DFT results

- Li₂MnW₃O₁₂ (P2/c): r2SCAN+U largest atom-resolved magnetic moment 2.62 μB, net magnetization 0.00 T, lowest energy among non-FM spin configurations, referenced to FM -7 meV per magnetic atom
- GdSb18As5S36 (P1): r2SCAN+rVV10 (remark: the magnetic order is undecided) largest atom-resolved magnetic moment 6.97 μB, net magnetization 0.06 T, lowest energy among non-FM spin configurations, referenced to FM 0.0 meV per magnetic atom